Simulation summary

| Formula | Space group | Functional | Result |
|---|---|---|---|
| ZrCo3P2 | #12 | r2SCAN | Zr 4d orbital occupancy per atom 3.2; Zr 4d-band center vs. EF (occupied states) -3.33 eV; Co 3d orbital occupancy per atom 7.9; Co 3d-band center vs. EF (occupied states) -2.28 eV; P 3p orbital occupancy per atom 3.7; P 3p-band center vs. EF (occupied states) -5.56 eV |
| Y5Mg | #123 | r2SCAN | rigidity modulus 26.2 GPa; elastic modulus 64.6 GPa; Poisson's ratio 0.23; crystal density 4.12 g cm⁻³; bulk modulus (K) 40.6 GPa; universal elastic anisotropy index 1.5 |
| Ti3Ru4Ge | #47 | r2SCAN | shortest Ti–Ru bond length 2.61 Å; shortest Ru–Ge bond length 2.63 Å |
| Cu3Ga | #139 | r2SCAN | volume 12.1 Å3/atom |